First-principles data

Calculations on orthorhombic In₃Zn₃Sc₂ [Pmmm] with r2SCAN meta-GGA yield an average DOS within approximately ±0.4 eV of the Fermi level of 0.439 states/eV per atom.
With rVV10, we obtain for a neutral Si vacancy (site 3 of 6) in Si8C7Ge [Pmm2] (64-atom cell) an average DOS within approximately ±0.4 eV of the Fermi level of 0.139 states/eV per atom.
With r2SCAN+SOC, we obtain for monoclinic Y₃LaCa₄Te₇S [Cm] (widely separated impurity pair) an average DOS within approximately ±0.4 eV of the Fermi level of 0.429 states/eV per atom.
Calculations on Hf2PtGe2 [C2/m] with HSEsol yield an average DOS within approximately ±0.4 eV of the Fermi level of 0.285 states/eV per atom.
Calculations on a neutral Nb vacancy (V_{Nb}) (site 1 of 2) in trigonal Nb₂Ta₃HfN₆ [P3m1] (48 atoms per supercell) with BEEF-vdW yield an average DOS within approximately ±0.4 eV of the Fermi level of 0.280 states/eV per atom.
Calculations on a neutral S vacancy (V_{S}) (site 1 of 8) in trigonal SnMo₂WS₈ [P3m1] (36 atoms per supercell) with rVV10 (remark: doubtful: the cells may differ in a second way, such as a distortion that only some of them made, so their differences needn't come from the stated change) yield an average DOS within approximately ±0.4 eV of the Fermi level of 0.073 states/eV per atom.
Calculations on Re substituting for Au in B11 TiAu [P4/nmm] (1 in 16) with WC (remark: doubtful: the average over energy may be far from the value at the Fermi level itself, and can even change the other way) yield an average DOS within approximately ±0.4 eV of the Fermi level of 0.698 states/eV per atom.
Calculations on rhombohedral CuCo₃AlTa [R3m] with r2SCAN meta-GGA yield an average DOS within approximately ±0.4 eV of the Fermi level of 0.603 states/eV per atom, a spin polarisation near the Fermi level of -41.91 % and a largest atomic spin magnetic moment of 1.547 μB.
Calculations on Cs substituting for Ba (Cs_{Ba}) in cubic TaHfBa₂O₆ [Fm-3m] (1 of 8 replaced) with HSE06 hybrid DFT yield an average DOS within approximately ±0.4 eV of the Fermi level of 0.153 states/eV per atom.
Calculations on monoclinic Ni₄Ru₃Mo [Cm] with r2SCAN meta-GGA yield an average DOS within approximately ±0.4 eV of the Fermi level of 1.220 states/eV per atom.
With DFT (PBEsol), we obtain for orthorhombic SnAg₅Mg₆ [Immm] an average DOS within approximately ±0.4 eV of the Fermi level of 0.269 states/eV per atom.
With MS1, we obtain for tetragonal Ga₂NiPtSr [P4/nmm] an average DOS within approximately ±0.4 eV of the Fermi level of 0.506 states/eV per atom.
Calculations on a neutral Co vacancy (site 5 of 7) in PdCo7Si2Ge2 [Pm] (24-atom cell) with DFT (PBEsol) yield an average DOS within approximately ±0.4 eV of the Fermi level of 0.990 states/eV per atom, a spin polarisation near the Fermi level of -14.63 %, a cell spin magnetic moment of 3.93 μB and a largest atomic spin magnetic moment of 0.788 μB.
With r2SCAN meta-GGA, we obtain for Zn substituting for Cu in AgCu2Cl4 [P-42m] (1 in 8) an average DOS within approximately ±0.4 eV of the Fermi level of 0.546 states/eV per atom, a spin polarisation near the Fermi level of -61.09 %, a cell spin magnetic moment of 3 μB and a largest atomic spin magnetic moment of 0.330 μB.
Calculations on Ti2Ni [Fd-3m] with HISS yield an average DOS within approximately ±0.4 eV of the Fermi level of 0.235 states/eV per atom.
With DFT-LDA, we obtain for Co3N [P6322] an average DOS within approximately ±0.4 eV of the Fermi level of 1.284 states/eV per atom, a spin polarisation near the Fermi level of -29.87 % and a largest atomic spin magnetic moment of 0.627 μB.
With rMS-RPBEl, we obtain for Cl substituting for Te (Cl_{Te}) (12-fold site) in keithconnite (Pd₂₀Te₇) (1 of 14 replaced) an average DOS within approximately ±0.4 eV of the Fermi level of 0.469 states/eV per atom.
Calculations on a neutral native Al interstitial (Alᵢ) in rhombohedral Al₄Ag₃ [R3] (28 atoms per supercell) with r2SCAN meta-GGA yield an average DOS within approximately ±0.4 eV of the Fermi level of 0.311 states/eV per atom.
With TM, we obtain for Zr substituting for La in LaScAl4 [F-43m] (25% Zr) an average DOS within approximately ±0.4 eV of the Fermi level of 0.564 states/eV per atom.
With HSE06 hybrid DFT, we obtain for BaIrCu [C2/m] an average DOS within approximately ±0.4 eV of the Fermi level of 0.283 states/eV per atom.
With DFT (PBEsol), we obtain for a neutral Co vacancy (V_{Co}) (10-fold site) in monoclinic GaCo₄Y₄ [C2/m] (27 atoms per supercell) an average DOS within approximately ±0.4 eV of the Fermi level of 0.996 states/eV per atom.
With r2SCAN+D3(BJ)+SOC, we obtain for triclinic Al₁₁Re₄ [P-1] an average DOS within approximately ±0.4 eV of the Fermi level of 0.207 states/eV per atom.
With DFT (PBEsol), we obtain for Lu substituting for Y (next to 3 As and 3 Te) in Y8As3Te4Se [R-3m] (1 in 16) an average DOS within approximately ±0.4 eV of the Fermi level of 0.383 states/eV per atom.
Calculations on a neutral Zn vacancy (V_{Zn}) in hexagonal GaZnBa [P6₃/mmc] (24 atoms per supercell) with r2SCAN+SOC yield an average DOS within approximately ±0.4 eV of the Fermi level of 0.758 states/eV per atom.
With r2SCAN-L, we obtain for tetragonal Pd₅Ti₃ [P4/mmm] an average DOS within approximately ±0.4 eV of the Fermi level of 0.773 states/eV per atom.
With N12, we obtain for Te substituting for Se in Y4AsSe3 [Pm-3m] (1 in 12) an average DOS within approximately ±0.4 eV of the Fermi level of 0.458 states/eV per atom.
Calculations on As substituting for Ge (As_{Ge}) in tetragonal Cu₂Au₃Ge [P4/mmm] (1 of 4 replaced) with r2SCAN-L (remark: doubtful) yield an average DOS within approximately ±0.4 eV of the Fermi level of 0.334 states/eV per atom.
Calculations on Mg substituting for Al (Mg_{Al}) in AlNb₂C MAX phase (25% Mg doping) with vdW-DF-cx yield an average DOS within approximately ±0.4 eV of the Fermi level of 0.434 states/eV per atom.
Calculations on neutral In on the La site (In_{La}) in tetragonal InZn₄Pt₃La₂ [P-4m2] (30 atoms per supercell) with DFT (PBEsol) yield an average DOS within approximately ±0.4 eV of the Fermi level of 0.500 states/eV per atom.
With HSE06 hybrid DFT, we obtain for Zr substituting for Y (Zr_{Y}) (6-fold site) in hexagonal Ga₂Co₃Y [P6/mmm] (1 of 6 replaced) an average DOS within approximately ±0.4 eV of the Fermi level of 0.305 states/eV per atom, a spin polarisation near the Fermi level of 0.37 %, a cell spin magnetic moment of 26.74 μB and a largest atomic spin magnetic moment of 2.111 μB.
With r2SCAN meta-GGA, we obtain for orthorhombic PdTiP [Pnma] an average DOS within approximately ±0.4 eV of the Fermi level of 0.687 states/eV per atom.
Calculations on substitutional Li (Li_{Al}) in hexagonal close-packed Al (6.25% Li doping) with HSE06 hybrid DFT yield an average DOS within approximately ±0.4 eV of the Fermi level of 0.362 states/eV per atom.